Q: What does r2SCAN+rVV10//rev-vdW-DF2 give for cyclo[C(CHCH2)CHCHCHCH] adsorbed on Ni(111) (remark: the same calculation in rev-vdW-DF2 missed its lab check)?
A: The reaction energy of formation from gaseous CH4 and gaseous H2 is 6.57 eV.

Task: estimate the DD-RSH-CAM result for interstitial Pd (Pd_i) in alpha-quartz silica (space group P3_221, #154) (remark: a lower state may be missing; this method missed its lab check).
Answer: maximum stable charge state 2 e and minimum stable charge state -2 e

Q: What does ωB97M-V/SMD//B3LYP-D4 with no outer waters give for the [MoCl6]⁻ anion in water (octahedral, S = 1/2)?
A: The minimum Mo–Cl Wiberg bond order is 0.75 and the max Wiberg BO for Mo–Cl bonds is 0.81.

Q: What does PBEsol ΔSCF on r2SCAN+rVV10 geometries give for a C atom (in C2H3O2; bonded to 3 H and C) of reacted acetic acid (split into C2H3O2 (on Hf) and H (on O)) on clean (-111)-oriented monoclinic HfO2 surface (adsorption density 0.76 nm⁻²) (remark: not checked against measurements; other products may be lower)?
A: The BE(C 1s) − BE(C 1s, C bonded to 3 H and C in AcOH gas) is -1.08 eV.